cubic MoFe₄Pt (F4̄3m) by r²SCAN -> interband ε2 (3 eV) 23, interband ε2 (5 eV) 10
cubic PdPtAgIn (F4̄3m) by r²SCAN -> theoretical band gap 0.00 eV
Y7Cu3Te12 (P1) by r2SCAN+rVV10 -> nearest neighbours (Cu–Te) 2.56 Å, nearest neighbours (Y–Te) 3.02 Å
tetragonal NiPd₄Cu (P4/mmm) by r²SCAN -> magnetisation 0.26 T, spin polarisation at Fermi level -49 %